Crystal  Symmetry  Method  Remark  ΔE_f [eV per atom]
MgLaAg2  P63/mmc  r2SCAN  -  -0.29
Hf3Zr2MnGaSb2  Amm2  rev-vdW-DF2  doubtful: it includes the strain energy of another functional's geometry  -0.35
Al5NP4  I-4  MACE-MPA-0+D3(BJ) (machine-learned potential)  -  -0.70
Mg3Au2In  Pmc21  PET-MAD-S 1.6 (machine-learned potential)  -  -0.46
Au4Ag2Cd3  C2/m  HSE06  -  -0.12
WMo3P6As2  Cm  HSE06  -  -0.50
LaCdGa2Al4  P4/mmm  HSE06  doubtful: it includes the strain energy of another functional's geometry  -0.24
AgCu2  I4/mmm  vdW-DF-C09  -  0.09
Pb2SeTe  Pmmn  r2SCAN+rVV10+SOC  doubtful: it includes the strain energy of another functional's geometry  -0.47
Cs3Ag3As2  R-3m  PBEsol  -  -0.34
Hf4InN  P2/m  r2SCAN  -  -0.74
In2ZrCl6  C2/m  r2SCAN  doubtful: it includes the strain energy of another functional's geometry  -1.62
Cu5Al4  I4/mmm  HSE06  doubtful: it includes the strain energy of another functional's geometry  -0.15
Rh6CuAl5  Cmmm  r2SCAN+D3(BJ)-ATM  -  -1.02
HgTlCl  P4/nmm  r2SCAN+SOC  -  -0.70
NaBC  P63/mmc  r2SCAN  -  -0.15